Q: What does ωB97X-D3(BJ) give for the homogeneous gas-phase protolytic reaction between Ga(CH3)3 and PH3 producing Ga(CH3)2(PH2) and CH4?
A: The reacting Ga-C bond length in reactant 1 is 1.97 Å, the Ga–C Mayer bond order in the first reactant (reacting bond) is 1.03, the Hirshfeld charge q_Ga in reactant 1 is 0.52 e, the length of the reacting H–P bond in the second reactant is 1.42 Å and the H–P Mayer bond order in the second reactant (reacting bond) is 0.98.

Q: What does ωB97X-D3(BJ) give for the pre-reaction complex of the gas-phase ligand exchange GaH2(CH3) + AlH3 → GaH3 + AlH2(CH3) (calculated as a singlet)?
A: The r_Ga–C (bond cleaved in the reaction) is 1.96 Å, the Ga-C Mayer bond order (bond broken by the reaction) is 1.07, the r_Al–H (bond cleaved in the reaction) is 1.73 Å, the Al-H Mayer bond order (bond broken by the reaction) is 0.50, the separation of the gallium and hydrogen atoms between which the reaction forms a bond is 1.76 Å and the MBO(Ga–H) for the bond formed during the reaction is 0.44.